* CuRuSrO5 (C2/c), neutral Ru-on-Cu antisite, 32-atom simulation cell: GGA-PBEsol D(E) averaged from about 0.4 eV below to about 0.4 eV above EF 0.660 states/eV per atom
* Au4PdSr (P-6m2), Ba substituting for Sr, 1 in every 6 substituted: r²SCAN D(E) averaged from about 0.4 eV below to about 0.4 eV above EF 0.258 states/eV per atom
* Cu2GeTe3 (Cm), Pd substituting for Cu, 1 in every 10 substituted: HISS D(E) averaged from about 0.4 eV below to about 0.4 eV above EF 0.170 states/eV per atom
* Sn4GeSi9 (Cm), neutral Sn vacancy (site 2 of 4), 42-atom cell: HSE06 D(E) averaged from about 0.4 eV below to about 0.4 eV above EF 0.142 states/eV per atom
* Ti4SiC2Sb (P-6m2): LAK D(E) averaged from about 0.4 eV below to about 0.4 eV above EF 0.480 states/eV per atom
* Pt3BaAs (C2/c): r²SCAN D(E) averaged from about 0.4 eV below to about 0.4 eV above EF 0.441 states/eV per atom
* AuCo3Sb12 (R-3), neutral Au-on-Sb antisite (next to 2 Co), 32-atom simulation cell: GGA-PBEsol D(E) averaged from about 0.4 eV below to about 0.4 eV above EF 0.360 states/eV per atom
* Ag7Al (Fm-3m): AM05 (remark: doubtful) D(E) averaged from about 0.4 eV below to about 0.4 eV above EF 0.248 states/eV per atom
* SrAgCuGe2 (F222): r²SCAN D(E) averaged from about 0.4 eV below to about 0.4 eV above EF 0.330 states/eV per atom
* WHfSi (Pnma), neutral Si vacancy, 24-atom simulation cell: r2SCAN+SOC D(E) averaged from about 0.4 eV below to about 0.4 eV above EF 0.394 states/eV per atom
* MoTiSe2Te2 (P3m1): MN15-L D(E) averaged from about 0.4 eV below to about 0.4 eV above EF 0.407 states/eV per atom
* Co4Zr3Hf3Si6 (Amm2), Ru substituting for Co (site 2 of 2), 1 in every 12 substituted: GGA-PBEsol D(E) averaged from about 0.4 eV below to about 0.4 eV above EF 0.741 states/eV per atom